Simulation summary

Task: estimate the r2SCAN + spin-orbit coupling result for electrons in potassium hexacyanoplatinate(IV) (K2Pt(CN)6) (P-31m) (remark: The electrons are so heavy that they may hop rather than move in bands, which the calculation assumes).
Answer: Seebeck coefficient at room temperature and a carrier concentration of 1e+18 cm⁻³ -760 uV/K, Seebeck coefficient at room temperature and a carrier concentration of 1e+19 cm⁻³ -562 uV/K, Seebeck coefficient at room temperature and a carrier concentration of 1e+20 cm⁻³ -363 uV/K and Seebeck coefficient at room temperature and a carrier concentration of 1e+21 cm⁻³ -163 uV/K

Q: What does HSE06 + spin-orbit coupling give for electrons in BiScO3 (R3c)?
A: The Seebeck coefficient at room temperature and a carrier concentration of 1e+18 cm⁻³ is -544 uV/K, the Seebeck coefficient at room temperature and a carrier concentration of 1e+19 cm⁻³ is -348 uV/K, the Seebeck coefficient at room temperature and a carrier concentration of 1e+20 cm⁻³ is -166 uV/K and the Seebeck coefficient at room temperature and a carrier concentration of 1e+21 cm⁻³ is -48 uV/K.